Simulation summary

| Crystal | System | Functional | Peak pull-back force F_max(S) [eV/Å] | Sulfur height increase Δh at peak force [Å] | Ejection angle from the surface normal as the S clears the surface [°] | Kinetic energy of S parallel to the surface at the moment of escape [eV] | Kinetic energy Ek of the slab as the sulfur atom comes free of the surface [eV] | Maximum atomic displacement in the slab as the S atom clears the surface [Å] |
|---|---|---|---|---|---|---|---|---|
| monolayer of MoS2, with one top S in 16 missing | recoil ejection of S from the surface, single recoil event of 6.603 eV, outermost S knocked outward at 0° to the surface normal, 3 S-Mo bonds to the substrate, 1.40 nm² supercell at 0 K | r2SCAN molecular dynamics | 4.36 | 0.70 | 2 | 0.00 | 0.17 | 0.16 |